Computed values

compound & case & method & remark & result \\
\hline
a free-standing (111) film of 5 cation layers cut from polar orthorhombic (Pca21) ZrO2 & polar axis c, with 3 NH3 taken up on each face per 46 Å² cell & r2SCAN+rVV10 & not checked against measurements; sensitive to the arrangement of H & vacuum level step across the film (positive-polarization side minus negative-polarization side) -1.31 eV; ionisation energy change ΔIE from the bare film (bulk band-edge reference, two-face average) -2.81 eV \\
a free-standing (101) film of 12 cation layers cut from polar orthorhombic (Pca21) Hf0.5Zr0.5O2 & polar axis c, Hf and Zr in alternate planes, with 1 × (OH⁻ added on the positive face and H⁺ added on the negative face) per 37 Å² cell & r2SCAN+rVV10 & not checked against measurements; sensitive to the arrangement of H & vacuum level step across the film (positive-polarization side minus negative-polarization side) 0.42 eV; ionisation energy change ΔIE from the bare film (bulk band-edge reference, two-face average) -0.54 eV \\
free-standing (001) slab of polar orthorhombic (Pca21) HfO$_2$ with 6 cation layers & polar c axis, 26 Å² surface cell with 3 H$_2$O adsorbed per face and 1 H⁺ moved from the P+ face to the P− face & PBEsol on r2SCAN+rVV10 geometries & not checked against measurements; some molecules are loosely bound and turn easily; sensitive to the arrangement of H & vacuum level step across the film (positive-polarization side minus negative-polarization side) 1.07 eV \\